Simulation summary

At the Stillinger-Weber (force field) level, CdZn4Se3Te2 (R3m, No. 160) shows a cell volume per atom of 26 A^3/atom.
According to SevenNet-0 (machine-learned potential), ZnGeO3 (Cm, No. 8) has a formation enthalpy of -1.5 eV atom⁻¹.
According to DFT (PBEsol), a (100)-oriented film of Au3In (~7 Å thick, outermost Au replaced by Cd) has an average nearest-neighbor distance ⟨dNN⟩ of 2.935 Å, a vertical distance between the top and bottom atoms of 5.330 Å and a first-neighbor distance from a substitutional site to the film's host atoms of 2.956 Å.
At the PET-OMat-S (machine-learned potential) level, CoNiAs2 (Pnnm, No. 58) shows a G_Hill of 55.59 GPa and a Hill-averaged Young's modulus of 147.6 GPa.
According to DFT (PBE), a Li_Ca center in Ca2NiH4 (Cmmm, No. 65) (1-in-8 replacement) (remark: doubtful: it includes the strain energy of another functional's geometry) has a substitution energy E_sub of 0.7 eV.
According to DFT (PBEsol), a H_N center (next to 3 Hf and 3 Zr) in HfZr2CN2 (P3m1, No. 156) (1-in-8 replacement) has an electronic density of states near the Fermi level (within about 0.4 eV) of 0.288 states/eV per atom.
At the DFT (r2SCAN) level, a P_Se center (site 2 of 2) in TlGaTeSe (Ama2, No. 40) (1-in-8 replacement) shows a calculated largest energy gap near the Fermi level of 0.729 eV and a calculated energy separation between the highest filled and lowest empty states of 0.000 eV.
According to DFT (LDA), a Sb_Sn center in SnGeSi2O8 (Immm, No. 71) (1-in-4 replacement) (remark: doubtful: it includes the strain energy of another functional's geometry) has a substitution energy E_sub of 2.8 eV.
At the DFT (LDA) level, PtPdSe2S2 (P2_1/c, No. 14) shows a unit-cell parameter a of 7.729 Å, a cell length b of 5.486 Å, a unit-cell edge length c of 5.617 Å, a crystal density of 7.304 g/cc, an average nearest-neighbor distance ⟨dNN⟩ of 2.288 Å and a conventional unit-cell parameter β of 91.42 °.
According to HSE06@PBE, a (100) slab of HfSnS4 (P2_1, No. 4) (12.4-Å-thick slab) has an E_vac − E_CBM of 5.7 eV.
According to DFT (LDA), ordered MoS1.5Se0.5 (C2/m, No. 12) has a cell volume per atom of 18 A^3/atom.
According to PBEsol+D3, ordered Ge0.5Si0.5P (Cm, No. 8) (remark: doubtful: it includes the strain energy of another functional's geometry) has a formation enthalpy of -0.1 eV atom⁻¹.
At the r²SCAN+D3(BJ) level, I substituting for Se (site 3 of 4) in Bi5SbSe4Te5 (P3m1) (8.33% I) shows a unit-cell parameter a of 4.315 Å, a unit-cell edge length c of 30.18 Å, an average distance from the dopant site to its 3 nearest neighbors of 3.222 Å and a ΔV_atom/V_atom of 2.031 %.
At the SevenNet-l3i5 (machine-learned potential) level, the (010) surface of ZrSiN2F2 (Fdd2) (7.4 Å film) shows a surface formation energy of 0.9 J/m^2.
According to SevenNet-0 (machine-learned potential), a neutral Ni_Pd center in PdNi2 (P-3m1, No. 164) (supercell of 27 atoms, under palladium-rich conditions) has an E_f of -0.2 eV.
According to DFT (PBEsol), VSn3O8 (Immm, No. 71) has a net spin moment of 0.1 Bohr magnetons per atom.
According to HSEsol, InScGa2Al2N6 (Cm) (remark: doubtful: it includes the strain energy of another functional's geometry) has a mixing enthalpy with respect to Cm InGa3Al2N6 and Cm InSc3Al2N6 of 12.86 meV per atom.
At the DFT (PBE) level, a (11-20)-oriented film of AuAg (~7 Å thick, outermost Ag replaced by Cu) shows a calculated energy gap of 0.0 eV.
According to HSE06@PBE, a (010) slab of Ta2O5 (Cmmm, No. 65) (13.0-Å-thick slab) has an E_vac − E_VBM of 6.8 eV.
According to DFT (PBEsol), a neutral V_Si center (site 1 of 2) in ordered Ge0.25Si0.75O2 (P2/m, No. 10) (48 atoms per supercell) (remark: doubtful: the moment doesn't fit the electron count, so bands are partly filled on this k-mesh) has a total spin moment per cell of 3.004 μB and a maximum local spin moment of 0.346 μB.
At the PBE+D3(BJ) level, an isolated sheet of ZrSnSSe3 (Cm, No. 8) (layer count 2) shows a harmonic average of the effective mass of holes over crystal directions of 0.297 m₀.
At the DFT (PBE) level, TiIrO4 (Pmmm, No. 47) shows an electronic density of states near the Fermi level (within about 0.4 eV) of 0.267 states/eV per atom.
In the lab, bulk CaF2 (fluorite, Fm-3m) shows a smallest direct gap of 11.7 eV (single crystal, Γ15-Γ1 interband transition, above exciton peak, reflection spectra). At the HSE06@PBE level, a (111) slab of fluorite CaF2 (18.8-Å-thick slab) shows a calculated minimum direct energy gap of 9.019 eV.
At the DFT (PBE) level, a Nb_Ta center in TaTi3Si4 (Pmmm, No. 47) (1-in-4 replacement) shows a unit-cell parameter a of 3.602 Å, a cell length b of 4.399 Å, a unit-cell edge length c of 7.566 Å, an average distance from the dopant site to its 12 nearest neighbors of 2.796 Å and a ΔV_atom/V_atom of 0.002 %.
According to DFT (PBE), a neutral O interstitial in W3GeSi5 (Fmm2) (27-atom cell) has an electronic density of states near the Fermi level (within about 0.4 eV) of 0.201 states/eV per atom.
As measured, ZnTe (F-43m) has a surface energy of 0.56 J/m² ((110) face, fracture energy, fracture experiments). At the PET-OMat-S+D3(BJ) (machine-learned potential) level, a (11-20) slab of hexagonal ZnTe (P6_3mc, No. 186) (10.7-Å-thick slab) shows a surface formation energy of 0.4 J/m^2.
According to DFT (PBE), a (11-20) film of TlBiTe2 (about 11 Å thick, with Sb for the outermost Bi) (remark: doubtful: so small a gap may close between the k-points) has a calculated energy gap of 0.0 eV.
According to DFT (LDA), 1T-TiSe2 (P-3m1) has a formation enthalpy of -1.2 eV atom⁻¹.
At the DFT (PBE) level, a (010) slab of Ta3CN2 (Amm2, No. 38) (13.8-Å-thick slab) shows a surface formation energy of 3.0 J/m^2.
According to HSE06@PBE, a (11-20) slab of Al2CTe (R3m, No. 160) (7.3-Å-thick slab) has an E_vac − E_CBM of 3.6 eV.
In experiments on LiInTe2 (I-42d), a = 6.398, c = 12.46 Å (chalcopyrite). According to DFT (PBEsol), chalcopyrite LiInTe2 has a unit-cell parameter a of 6.415 Å and a unit-cell edge length c of 12.60 Å.
According to DFT (PBEsol), the (111) surface of C (Fd-3m) (4.1 Å film, hydrogen-capped) has a centre-to-centre vertical distance between the film's highest and lowest atoms other than hydrogen of 2.522 Å and a d_min (non-H atoms only) of 1.529 Å.